Calculated properties

1. α-Al2O3 (R-3c), Cl on O's site next to a vacancy of Al, charge -1, spin 1/2, about C1 symmetry, nucleus: Al with 6 O at 1.85 to 1.97 Å, 3.01 Å from the atom with the most spin: PBEsol on HSE06 geometries (remark: the isotropic part lacks core polarization) isotropic hyperfine parameter a for ²⁷Al -3.19 MHz, ²⁷Al anisotropic hyperfine constant b (A∥ = a + 2b) 0.48 MHz
2. wurtzite aluminium nitride (P63mc), point defect v_Al, charge -1, spin 1, about Cs symmetry, nucleus: Al with 4 N at 1.87 to 1.89 Å, 1.87 Å from the atom with the most spin, mean of 2 alike: r²SCAN on HSE06 geometries (remark: the isotropic part lacks core polarization) isotropic hyperfine parameter a for ²⁷Al -14.3 MHz, ²⁷Al anisotropic hyperfine constant b (A∥ = a + 2b) 0.44 MHz